DFT results

- hexagonal gallium(III) nitride, vacancy on the N sublattice (VN), charge +2, spin 1/2, about C3v symmetry, nucleus: Ga with 4 N at 1.93 to 2.00 Å, 5.3 Å from the atom with the most spin, mean of 3 alike: hybrid DFT (HSE06) (remark: this charge is never the stable one; rough, as it's sensitive to the k-mesh; the isotropic part lacks core polarization) ⁶⁹Ga A-tensor eigenvalue of least magnitude 16.5 MHz, middle principal value of A(⁶⁹Ga) by magnitude 16.6 MHz, gallium-69 hyperfine parameter along the principal axis of strongest coupling 20.1 MHz
- O vacancy close to the interface between Al2O3 and 4H-SiC(0001), a-Al2O3/4H-SiC(000-1) C-face, interface 2, 1.8 Å into the a-Al2O3, site bonded to 3 Al: HISS (remark: one site in one model; shallow levels aren't counted; includes a wider rearrangement of the stack; a lower structure may be missing) equilibrium defect charge at EF − EV = 0, referenced to the 4H-SiC valence band 2 e, equilibrium charge state at EF = EC in 4H-SiC -2 e